First-principles data

Compound, Symmetry, Case, Theory, Remark, Result, measured
Ge₂SSe, -, freestanding sheet, WC, -, hole mass (harmonic mean over directions) 0.165 m_e, -
In₃O₆Y, R3, on the lattice of BiIn3O6, DFT-PBEsol, doubtful, hole mass (harmonic mean over directions) 3.930 m_e, -
PbSSeZn, Pmm2, -, DFT-PBE, -, hole mass (harmonic mean over directions) 0.565 m_e, -
Mg₄O₈SnZr, P2/m, -, DFT-r2SCAN, doubtful, hole mass (harmonic mean over directions) 2.413 m_e, -
Nb₂O₆Sn, P-3m1, -, GLLB-SC, -, hole mass (harmonic mean over directions) 1.632 m_e, -
ClRe₃S₄, P-1, -3% biaxial strain in the (001) plane, DFT (LDA), -, hole mass (harmonic mean over directions) 0.639 m_e, -
Mg₂S₅Zn₃, R3m, -, DFT-PBEsol, -, hole mass (harmonic mean over directions) 0.513 m_e, -
Cu₂GaInO₄, P2/m, -3% uniaxial strain along [100], PBEsol+D3(BJ), doubtful, hole mass (harmonic mean over directions) 1.044 m_e, -
K₂NbO₆Ta, R3m, -2.25% biaxial strain in the (0001) plane, DFT-PBE, doubtful, hole mass (harmonic mean over directions) 1.477 m_e, -
BiN₄O₄Ta₃, Cm, -, rSCAN, doubtful, hole mass (harmonic mean over directions) 1.163 m_e, -
As₃N₅, Imm2, "+2.4% biaxial strain in the (100) plane, other dimensions held", PBEsol+D3(BJ), doubtful, hole mass (harmonic mean over directions) 1.424 m_e, -
OSZn₂, Cm, +4.5% shear strain between [001] and [100], DFT-PBE, -, hole mass (harmonic mean over directions) 0.479 m_e, -
AlBi₂FeO₆, R3, +3% biaxial strain in the (0001) plane, DFT-PBEsol, not the ground state; doubtful: two programs disagree under PBEsol, hole mass (harmonic mean over directions) 4.413 m_e; energy relative to the unstrained cell 20.91 meV/atom, -
GeZr3O8, Pmm2, -, DFT (LDA), doubtful, hole mass (harmonic mean over directions) 1.918 m_e, -
HfO₈Zr₃, P-4m2, +0.8% uniaxial strain along [110], GLLB-SC, doubtful, hole mass (harmonic mean over directions) 1.673 m_e, -
zinc-blende InP, -, -1% uniaxial strain along [111], WC, -, hole mass (harmonic mean over directions) 0.110 m_e, unstrained InP (F-43m): hole mass = 0.56 m_e (300 K)